Computed values

Calculations on the RbErO2 (11-20) surface in R-3m (3.4 Å thick) with MS1 yield a magnetic moment per atom of 0.8 Bohr magnetons per atom.
Calculations on NaLiNiO2 in P3m1 with DFT (PBEsol) yield a magnetic moment per atom of 0.4 Bohr magnetons per atom.
With HISS, we obtain for the EuGa (001) surface in C2/m (10.5 Å thick) a magnetic moment per atom of 3.6 Bohr magnetons per atom.
With DFT (PBEsol), we obtain for Cu3Ta2O8 in P-1 (remark: not the ground state) a magnetic moment per atom of 0.2 Bohr magnetons per atom.
Calculations on the UOSe (100) surface in P4/nmm (3.8 Å thick) with DFT (PBEsol) yield a magnetic moment per atom of 0.7 Bohr magnetons per atom.
Calculations on V2Cr2Al5 in Immm with DFT-LDA yield a magnetic moment per atom of 0.2 Bohr magnetons per atom.
With DFT-LDA, we obtain for the Fe2Co3Ga (10-10) surface in P-3m1 (6.9 Å thick) a magnetic moment per atom of 1.6 Bohr magnetons per atom.
Calculations on the TiTaO4 (010) surface in P21/c (9.4 Å thick) with DFT (PBEsol) yield a magnetic moment per atom of 0.0 Bohr magnetons per atom.
Calculations on Mn3Sb2 in R-3m with DFT (PBEsol) yield a magnetic moment per atom of 1.2 Bohr magnetons per atom.
Calculations on the Zr2VC (11-20) surface in P63/mmc (6.4 Å thick) with r2SCAN+D3(BJ)-ATM (remark: doubtful) yield a magnetic moment per atom of 0.3 Bohr magnetons per atom.
With EV93, we obtain for the Ga2MnWO8 (100) surface in Cmmm (9.5 Å thick) a magnetic moment per atom of 0.3 Bohr magnetons per atom.
Calculations on Ti3Co2Cu in P4/mmm with optB86b-vdW yield a magnetic moment per atom of 0.0 Bohr magnetons per atom.
Calculations on the Ti4TaFe5 (110) surface in P4/mmm (4.2 Å thick) with DFT (r2SCAN) (remark: doubtful) yield a magnetic moment per atom of 0.3 Bohr magnetons per atom.
Calculations on FePt4Ni3 in I4/mmm with DFT (r2SCAN) yield a magnetic moment per atom of 1.0 Bohr magnetons per atom.
With DFT (PBEsol), we obtain for the (11-20) surface of RbLiRuF6 in P312 (7.9 Å film) a magnetic moment per atom of 0.4 Bohr magnetons per atom.
Calculations on LiVTiSe4 in Cm with HISS yield a magnetic moment per atom of 0.3 Bohr magnetons per atom.
Calculations on Fe2Pt6Ni in Fmmm with HSEsol yield a magnetic moment per atom of 1.2 Bohr magnetons per atom.
With DFT (r2SCAN), we obtain for a (001)-oriented film of In2HfO5 (~11 Å thick, indexed on the ordered crystal's axes, outermost In replaced by V) a magnetic moment per atom of 0.2 Bohr magnetons per atom.
With EV93, we obtain for an ultrathin sheet of CoC4N2H4Cl2 in Cmmm (1L) a magnetic moment per atom of 0.2 Bohr magnetons per atom.
With hybrid DFT (HSE06), we obtain for the CrPd4Au4 (100) surface in I4/mmm (8.4 Å thick) (remark: not the ground state) a magnetic moment per atom of 0.4 Bohr magnetons per atom.
With PBEsol+SOC, we obtain for the La2CrAl3 (10-10) surface in P63/mmc (4.9 Å thick) a magnetic moment per atom of 0.5 Bohr magnetons per atom.
Calculations on the Fe3Al2 (100) surface in Fdd2 (4.3 Å thick) with HISS (remark: doubtful: the cell's symmetry or starting geometry may have kept it from a lower structure) yield a magnetic moment per atom of 1.7 Bohr magnetons per atom.
Calculations on NdNi2Sb2 in P4/nmm with PBEsol+SOC yield a magnetic moment per atom of 0.7 Bohr magnetons per atom.
With DFT (r2SCAN), we obtain for Co2PtNi6 in C2/m a magnetic moment per atom of 1.0 Bohr magnetons per atom.
Calculations on an ultrathin sheet of CdI2-type CoBr2 (4-layer stack) with mTASK yield a magnetic moment per atom of 1.0 Bohr magnetons per atom.
With hybrid DFT (HSE06), we obtain for the (110) surface of Sc3MnNi2 in P4/mmm (6.6 Å film) a magnetic moment per atom of 0.7 Bohr magnetons per atom.
Calculations on the CoNiCu2 (11-20) surface in R3m (7.4 Å thick) with hybrid DFT (HSE06) yield a magnetic moment per atom of 0.7 Bohr magnetons per atom.
With PBEsol+SOC, we obtain for the RhCo2Ni2Al5 (110) surface in P4/mmm (4.0 Å thick) (remark: doubtful) a magnetic moment per atom of 0.2 Bohr magnetons per atom.
With DFT (r2SCAN), we obtain for CrCo4 in I4/m (remark: doubtful) a magnetic moment per atom of 0.9 Bohr magnetons per atom.
Calculations on the o-LuFeO3 (001) surface (10.1 Å thick) with optPBE-vdW yield a magnetic moment per atom of 0.7 Bohr magnetons per atom.
Calculations on the Fe8Co2Si (100) surface in C2/m (6.9 Å thick) with DFT (r2SCAN) yield a magnetic moment per atom of 2.3 Bohr magnetons per atom.
Calculations on the Heusler Co2MnGa (110) surface in Fm-3m (8.0 Å thick) with vdW-DF-cx yield a magnetic moment per atom of 1.0 Bohr magnetons per atom.